First-principles data

LAK on r2SCAN geometries gives an In atom (neighbours O at 2.06, 2.11, 2.17, 2.19 and 2.25 Å; nearest metal Zn at 2.99 Å; 4.74 Å from the defect) at an O vacancy (charge +1; the missing O was bonded to 2 In and 1 Ga; nearest metals Ga at 1.8 Å, In at 2.3 Å, In at 2.6 Å, Zn at 2.7 Å and Ga at 3.1 Å) in low-density a-InGaZnO4 model with ρ = 4.75 g·cm⁻³ (remark: a learned potential made the glass; this form is never the stable one in HSE06) a net s spin on the atom (in its PAW sphere) of 0.002 electrons, a net p spin on the atom (in its PAW sphere) of 0.002 electrons and a net d spin on the atom (in its PAW sphere) of 0.000 electrons.